Simulation summary

Rb2PtAs2 in Cmcm | HSE06 | calculated minimum direct band gap: 1.29 eV
intermetallic SrPd6Bi in P4/mmm | r2SCAN | calculated density: 10.85 g/cm³ | formation energy with respect to competing phases: 85 meV per atom | crystal binding energy relative to isolated atoms: 3.89 eV per atom | DOS(E_F): 0.45 per eV per atom
rubidium stannate (Rb2SnO3) in Cmcm | r2SCAN | heat of formation: -1.76 eV per atom
lanthanum copper bismuth arsenide (LaCuBiAs) in P4/nmm | PBEsol | average volume per atom: 23.0 Å³ per atom
BaSrLaCu2O6 in I4mm, spin polarization neglected | r2SCAN | calculated density: 6.38 g/cm³ | crystal binding energy relative to isolated atoms: 5.17 eV per atom | DOS(E_F): 0.326 per eV per atom
zinc-doped GaSb with a dopant concentration of 10^18.83 cm⁻³, annealed at 400 °C after growth at 400 °C, an anion share of 0.6 and a hydrogen partial pressure of 10^−1 bar | HSE (33% exact exchange) defect energies in mass action | log₁₀ of the valence-band hole concentration in cm⁻³: 18.83 | supersaturation of the dopant: -0.522 eV
GaP on +2.2%-strained Si3Ge (cation first, with Ga–Si pairs) | PBEsol | absolute strain in the barrier layer: 3.26 %
yttrium tungstate (Y2W3O12) in R32 | HSE06 | calculated minimum direct band gap: 6.22 eV
intermetallic LaCo2Ga8 in Pbam | r2SCAN | net spin moment: 0.00 Bohr magnetons per atom
cesium lanthanum ruthenium arsenide (CsLaRu4As4) in P4/mmm | PBE | calculated density: 7.27 g/cm³ | formation energy with respect to competing phases: -8 meV per atom | crystal binding energy relative to isolated atoms: 4.97 eV per atom | DOS(E_F): 0.44 per eV per atom
sodium dysprosium chloride (Na3DyCl6) in P-31c | r²SCAN+rVV10 | calculated density: 2.86 g/cm³ | formation energy with respect to competing phases: 14 meV per atom
LaDyRu2Si2 in P4/nmm | r2SCAN (remark: 4f moments left out) | net spin moment: 0.00 Bohr magnetons per atom